## WY₃O₇ [C222₁]
DFT (r2SCAN) results
remark: the magnetic order is undecided
largest atom-resolved magnetic moment: 0.42 Bohr magnetons
μ_0M_s: 0.08 T
E(lowest non-FM order) − E(FM): 0.0 meV per magnetic atom

## Hf₃GeC₂ (101̄0) [P6₃/mmc]
DFT (r2SCAN) results
work function Φ: 3.81 eV